1. monoclinic WCrLaCaO$_6$ (No. 7): r2SCAN+U shifted to the HSE06 gap refractive index at 589 nm normal to the ab plane 2.01, refractive index at 589 nm for light polarized along a 2.23, refractive index n$_b$ at 589 nm 2.24
2. monoclinic rubidium strontium neptunium oxide (Rb$_3$Sr$_2$NpO$_6$) (No. 12): r2SCAN shifted to the HSE06 gap RI at 589 nm (close to the ab-plane normal) 1.80, refractive index for 589 nm light polarised at an angle of 6° to the a-axis 1.83, refractive index n$_b$ at 589 nm 1.84
3. orthorhombic strontium vanadium oxide (SrV$_3$O$_7$) (No. 59): r2SCAN+U shifted to the HSE06 gap refractive index at 589 nm for light polarized along a 1.87, refractive index n$_b$ at 589 nm 1.92, refractive index at 589 nm for light polarized along c 2.11
4. triclinic C$_{12}$H$_{18}$BBrN$_3$P (No. 2): r2SCAN+rVV10 shifted to the HSE06 gap refractive index for 589 nm light polarised at an angle of 27° to the a-axis 1.58, 589 nm refractive index for polarization 40° off the c-axis 1.79, refractive index n at 54° from [010] (λ = 589 nm) 1.98